Simulation summary

* yttrium indium germanide Y₅In₂Ge₂ in Cmce, orthorhombic: r²SCAN volume 26.7 Å³ per atom
* TaNi4Pt in F-43m: r²SCAN absorption of a small sphere in water (400 to 700 nm) 11 μm²/μm³, absorption of a small sphere in water (700 to 1350 nm) 3.4 μm²/μm³
* CoLa₈BaSi₆O₂₆ in P1, triclinic: r2SCAN+U quadrupole coupling size (Co) 64.5 MHz, highest NQR line (Co) 13.4 MHz
* Mg3Cd in P63/mmc: r²SCAN formation energy -0.08 eV per atom [experiment: formation enthalpy = -0.0585 eV/atom (DO19)]
* platinum tin antimonide Pt₂SnSb₃ in Pm, monoclinic: r²SCAN unscreened plasma energy of free electrons 3.83 eV, least unscreened plasma energy over polarisations 2.50 eV, lowest plasmon 16.64 eV, sunlight absorbed by an opaque piece 46 %, daylight through a 10 nm film 17 %, width of hyperbolic range 0.00 eV
* Y5TiAs6 in C2/m: r²SCAN mean interband ε2 from 800 to 2500 nm 8.4
* Ca₃ScRh₈ intermetallic in R3m, rhombohedral: r²SCAN states at the Fermi level per eV per atom of its element (Ca 3d) 0.11, states at the Fermi level per eV per atom of its element (Sc 3d) 0.25, states at the Fermi level per eV per atom of its element (Rh 4d) 1.22
* cesium thallium ytterbium fluoride Cs₂TlYbF₆ in Fm3̄m, cubic: r²SCAN electrons per atom (filled shells, Yb 5d) 1.1, band centre from the valence band top (filled shells, Yb 5d) -3.88 eV, electrons per atom (filled shells, Yb 4f) 13, band centre from the valence band top (filled shells, Yb 4f) -1.28 eV, electrons per atom (filled shells, F 2p) 5.7, band centre from the valence band top (filled shells, F 2p) -3.26 eV